Computed values

Formula & Symmetry & System & Functional & Result \\
\hline
potassium iron phosphide KFe₂P₂ & I4/mmm, no. 139 & spin-restricted & r²SCAN+rVV10 & D_calc 4.03 g/cm³; E_coh per atom 3.97 eV/atom; density of states at the Fermi energy 0.69 per eV per atom \\
silver zinc aluminum telluride AgZn₂AlTe₄ & I4̄2m, no. 121 & - & r2SCAN & D_calc 5.43 g/cm³; formation energy with respect to competing phases 5 meV per atom; E_coh per atom 2.81 eV/atom \\
Rb2PtI4 & P4/mmm & - & r²SCAN+rVV10 & D_calc 4.72 g/cm³; formation energy with respect to competing phases 46 meV per atom; E_coh per atom 2.97 eV/atom \\
Ba2 Ge1 O6 Zr1 & P6₃/mmc, no. 194 & - & r2SCAN & D_calc 6.43 g/cm³; formation energy with respect to competing phases 11 meV per atom; E_coh per atom 6.11 eV/atom \\